Simulation summary

PBEsol predicts that Sn at the Σ3 (112)[1-10] symmetric tilt grain boundary (coherent twin) in bcc Mo (1.37 solute atoms per nm²) (remark: the same calculation in r2SCAN missed its lab check) has a segregation energy from its most stable site in bulk Mo (negative if bound) (most stable site) of -0.24 eV.